Br5 Ca4 Sb1 in #12 / r²SCAN+rVV10 / volume per atom: 32.5 A^3/atom
ZrTaC2 in I41/amd, (100) surface / DFT (r2SCAN) / E<sub>surf</sub>: 1.60 J m⁻²
As2 Rh2 Sr1 in #139 / DFT (r2SCAN) / density: 7.38 g/cm^3 / signed distance to the hull of all other phases (positive above): 7 meV/atom / cohesive energy: 4.57 eV/atom / density of states at the Fermi level: 0.60 per eV per atom
(201) Sb3 Se2 surface in #12 / r²SCAN+rVV10 / electron work function: 4.62 eV